crystal  space group  system  method  remark  result
HfZrCrN3  #44  under an applied pressure of 8 GPa  PBEsol  doubtful  distance from chromium to the furthest atom in its first coordination sphere 1.759 Å; volume change -2.768 %
CrPtS4  #10  ε_biax = +2% in the (100) plane  rVV10  -  distance from chromium to the furthest atom in its first coordination sphere 2.421 Å; lattice strain perpendicular to the (100) planes -2.031 %
NaLiCr2F8  Immm  +2.4% biaxial strain in the (100) plane  PBEsol  -  distance from chromium to the furthest atom in its first coordination sphere 1.954 Å; lattice strain perpendicular to the (100) planes -0.759 %
CrNbS4  #65  -2% strain applied along the [001] axis  PBEsol  -  distance from chromium to the furthest atom in its first coordination sphere 2.345 Å; average transverse strain 0.471 %
Cr2SeTe  #38  ε_biax = -1.5% in the (100) plane  PBEsol  -  distance from chromium to the furthest atom in its first coordination sphere 2.771 Å; lattice strain perpendicular to the (100) planes 1.840 %
PdCrO2  #12  +3% strain applied along the [010] axis  LDA  -  distance from chromium to the furthest atom in its first coordination sphere 1.946 Å; average transverse strain -0.732 %
HfZr2Cr  Pmmm  -3% biaxial strain in the (010) plane  PBEsol  -  distance from chromium to the furthest atom in its first coordination sphere 3.421 Å; lattice strain perpendicular to the (010) planes 3.466 %
HCrO2  #6  +2.4% strain applied along the [001] axis  PBEsol  -  distance from chromium to the furthest atom in its first coordination sphere 1.997 Å; average transverse strain -0.698 %
CrO3  #40  -  PBE+D3(BJ)  -  distance from chromium to the furthest atom in its first coordination sphere 1.756 Å
CrPd3Co2O6  #12  ε_biax = -0.75% in the (001) plane  PBEsol  -  distance from chromium to the furthest atom in its first coordination sphere 1.932 Å; lattice strain perpendicular to the (001) planes 0.436 %
Cr3Fe3Ge2  #38  -  PBEsol  -  distance from chromium to the furthest atom in its first coordination sphere 2.671 Å
WCr3O12  #6  ε_biax = +3.6% in the (001) plane  rev-vdW-DF2  -  distance from chromium to the furthest atom in its first coordination sphere 1.589 Å; lattice strain perpendicular to the (001) planes -4.507 %